| Formula | Space group | Case | Theory | Result |
|---|---|---|---|---|
| Al2PAs(100) surface | Pmn2_1 | 5.9-Å-thick slab | HSE | electron affinity 4.23 eV |
| W6Mo | C2/m | - | r²SCAN | density of states within about 0.2 eV of the Fermi level 0.418 states/eV per atom |